According to r2SCAN+rVV10, initially bare Al(111), after adsorbing 7.3 I per nm² (0.83 nm² cell) (remark: a rebuilt layer, which a real surface needn't reach; from a provisional projection) has a mean I-Al ICOHP for added iodine bonded to 1 Al of -5.85 eV and a mean I-Al bond order (ICOBI) for added I bonded to 1 Al of 1.00.